First-principles data

1. F-terminated m-HfO2(-111) (18.3 F nm⁻²), reaction Hf* + 4 F* + 2 Hacac(g) → Hf vacancy + HfF2(acac)2(g) + 2 HF(g) at a top Hf atom (originally bonded to 6 F; already out on the surface, 6.3 Å from its lattice site), in a rebuilt form of the surface, 1.31 nm² cell: r²SCAN+rVV10 (remark: this method missed its lab check on which materials etch; the surface has many rebuilt forms, and lower ones may exist; the surface is metastable, as it has a lower form) ΔE_rxn per atom removed (overall reaction) 2.02 eV
2. a-InZnO (In:Zn = 1:3), O atom (bonded to 1 In and 3 Zn; 3.36 Å from the defect) at an O vacancy (charge 0; the missing O was bonded to 4 Zn; nearest metals Zn at 1.2 Å, Zn at 1.5 Å, Zn at 2.6 Å, Zn at 3.0 Å and Zn at 3.0 Å): HSE06 on r²SCAN geometries (remark: such values missed their lab check; a learned potential made the glass; it may ionize in a larger cell; includes a lasting rearrangement of the glass) C_Q(¹⁷O) -3.53 MHz
3. MoS2 (molybdenum disulfide), recoiling S atom, 2H polytype, bonded to 3 Mo, 150-atom cell at 0 K, at r2SCAN+rVV10's lattice, kicked along [-1 0.24 0.76 0.03], 38° from pointing at a bonded neighbour, on a line that passes 0.9 Å from the S atom 3.0 Å ahead, one trajectory after a recoil of 18.8 eV: r²SCAN molecular dynamics instantaneous KE of the primary recoil (t = 39.61 fs) 6.39 eV, instantaneous KE of the primary recoil (t = 58.82 fs) 1.38 eV, instantaneous KE of the primary recoil (t = 91.04 fs) 0.35 eV, instantaneous KE of the primary recoil (t = 134.41 fs) 1.47 eV, instantaneous KE of the primary recoil (t = 200.41 fs) 0.31 eV, instantaneous KE of the primary recoil (t = 295.38 fs) 0.22 eV
4. rutile TiO2 (P42/mnm), Ru on Ti's site, charge -1, spin 1/2, about D2h symmetry: HSE06 total spin-up minus spin-down population of the O atoms 0.15 electrons, total spin-up minus spin-down population of the Ru atoms 0.83 electrons, total spin-up minus spin-down population of the Ti atoms 0.02 electrons
5. hydroxylated monoclinic ZrO2(-111), with 4.5 bridging OH per nm², band of the O-H stretch of hydrogen-bonded OH bonded to two Zr (one mode per cell) at the reacting site before the step O-H* + O-HfCl3* → (O)2HfCl2* + HCl (earlier: HfCl4 binds at O-H and loses Cl as HCl), 1.3 nm² cell: PBEsol (remark: not checked against measurements) surface-normal component of the infrared intensity per cell 59 km/mol
6. amorphous In-Ga-Zn oxide (In:Ga:Zn = 5:1:6), In atom (neighbours O at 2.04, 2.05 and 2.31 Å; H at 2.13 Å; nearest metal Zn at 2.97 Å; 2.1 Å from the defect) with the most spin in its sphere at an O vacancy holding one H (charge 0; as H on metal; the missing O was bonded to 1 In, 1 Ga and 1 Zn; nearest metals Ga at 2.0 Å, In at 2.1 Å, Zn at 2.5 Å, Zn at 3.3 Å and Zn at 3.7 Å): r²SCAN (remark: a learned potential made the glass; it may ionize in a larger cell; this form is never the stable one in HSE06) s-orbital spin population in the atom's PAW sphere 0.159 electrons, n_p↑ − n_p↓ within the atomic PAW sphere 0.099 electrons, d component of the site-projected spin magnetisation (PAW sphere) -0.004 electrons
7. MgZnO2 (Pmc2₁) with 3.12% Mo on the Zn site, 6.6×10²⁰ Mo atoms/cm³, ordered alloy, periodic array of neutral dopants, at the undoped r2SCAN lattice, site symmetry 1, no spin-orbit coupling: TASK on r²SCAN geometries (remark: not checked against measurements; another form is close in energy, and other methods may prefer it; its carriers are neither clearly free nor bound) theoretical mean position of the lowest impurity band in the majority spin channel within the gap above E_VBM 2.32 eV, theoretical minimum energy of the lowest spin-majority impurity band in the band gap, measured from the valence band maximum 2.32 eV, theoretical upper band edge of the lowest majority-channel dopant band within the bandgap, referenced to the VBM 2.32 eV, occupation of the lowest in-gap majority-spin impurity band 100 %, fraction on Mo of the lowest majority-spin impurity band in the gap 80 %, Mo neighbor projection of the lowest majority-spin in-gap impurity band 14 %
8. aqueous oxidation of the Ge-Ge bond of GeH3-GeH3 (a cluster model of germanium) by peracetic acid with HF, 3 further explicit waters, etchant at 1 mol/L, its parts already together, one-step oxidation: ωB97M-V/SMD//B3LYP-D4 (remark: this method missed its lab check; B3LYP-D4 and ωB97M-V disagree, so the saddle may be misplaced; probably too high, as this functional overestimates saddles with a long O-O bond; ωB97M-V's barriers for Ge and SiGe are far above those from measured etch rates) ΔE‡_elec(gas) contribution to ΔG‡ (25 °C) 137.7 kJ/mol, continuum solvation component of the Gibbs free energy barrier at 25 °C -23.6 kJ/mol, zero-point component ΔE_ZPE of the Gibbs activation energy at 25 °C -2.7 kJ/mol, thermal enthalpy term ΔH‡_therm of the Gibbs energy of activation at 25 °C 2.0 kJ/mol, -TΔS term in the Gibbs free energy barrier at 25 °C 46.7 kJ/mol